Computed values

compound, symmetry, system, theory, electron work function [eV]
La2Ni4GaSb3, P-4m2, "(001) surface, ending in La over Sb", r²SCAN, 2.12
Mg2TiIr5B2 (magnesium titanium iridium boride), P4/mbm, "(210) face, Ir2B2-terminated, with Ir beneath", r²SCAN, 5.02
EuRh2P2 (europium rhodium phosphide), I4/mmm, "(001) face, P-terminated, with 2 Rh beneath", r²SCAN, 4.88
Sc2MgO (scandium magnesium oxide), R-3m, "(10-11) face, terminated by a half-occupied layer of Mg, with Sc beneath", r²SCAN, 3.37
Cr3S4-type Ti2FeS4, C2/m, "(001) face, S-terminated, with Ti beneath", r²SCAN, 4.61
U3Ni4Si4 (uranium nickel silicide), Immm, "(011) face, terminated by a half-occupied layer of U, with Ni and Si beneath", r²SCAN, 3.38
Ru2TiGe (ruthenium titanium germanide), Fm-3m, "(111) face, Ge-terminated, with Ru beneath", r²SCAN, 5.39
Co-Ni compound Co4Ni, I4/m, "(110) face, Co-terminated, with Co, Co and Co beneath", r²SCAN, 4.15
Cu3GaV4O14, P1, "(01-1) surface, ending in 3 O over Cu, O and Cu", r2SCAN+U, 6.06
MnCuSr2O3S, P4/nmm, "(100) face, MnCuSr2O3S-terminated, with MnCuSr2O3S beneath", r²SCAN, 3.26
famatinite-type Cu3SbSe4, -, "(102) face, Se-terminated, with Cu3SbSe2 beneath", r²SCAN, 5.26
LaIr5, P6/mmm, "(11-20) surface, ending in LaIr3 over 2 Ir", r²SCAN, 3.99